First-principles data

| Formula | Case | Functional | Remark | Result |
|---|---|---|---|---|
| GaN | complex of Ga-site Zn and Ga-site Zn (ZnGa–ZnGa), charge 0, spin 1, about Cs symmetry, nucleus: Ga with 4 N at 1.92 to 1.96 Å, 3.83 Å from the atom with the most spin | r2SCAN on HSE06 geometries | probably depends on the cell's size | nuclear quadrupole coupling constant (NQCC) of gallium-69 -10.1 MHz; spin density integrated over the atom's Voronoi cell -0.001 electrons |
| substitutional nitrogen (N_O) near the interface in an amorphous SiO2-on-InGaZnO4 stack, both layers amorphous | 1.1 Å into the a-InGaZnO4 from interface 2 | HSE06 | one site in one model; one charge is only metastable; the glass itself may hold the carrier; includes a wider rearrangement of the stack; this method missed its lab check | Fermi level above the amorphous InGaZnO4 VBM at which charge states +3 and +2 have equal formation energy -0.06 eV |
| amorphous Ga-Zn oxide (Ga:Zn = 1:2) | O atom (bonded to 1 Ga and 2 Zn; 3.44 Å from the defect) at interstitial H (charge -1; as H on metal; nearest metals Ga at 1.6 Å, Zn at 2.9 Å, Zn at 3.1 Å, Ga at 3.2 Å and Zn at 3.4 Å) | r2SCAN | not checked against measurements; a learned potential made the glass; usually not the lowest form at this charge; without the cell's charged background, about 0.2 eV higher per unit of positive charge; with the core hole its sign may differ | initial-state O 1s core-level shift (CLS) from the mean O binding energy in the defect-free film -0.15 eV; O 1s binding energy shift in the initial-state approximation, relative to the same atom without the defect 0.06 eV |
| β-Si3N4 | Si-site vanadium, charge -2, spin 3/2, about Cs symmetry, nucleus: Si with 4 N at 1.65 to 1.77 Å, 3.0 Å from the atom with the most spin, mean of 2 alike | HSE06 | the isotropic part lacks core polarization | smallest-magnitude principal value of the ²⁹Si hyperfine tensor -8.87 MHz; ²⁹Si hyperfine parameter A2 (principal values ordered by magnitude) -9.27 MHz; largest-magnitude principal component of A(²⁹Si) -11.4 MHz |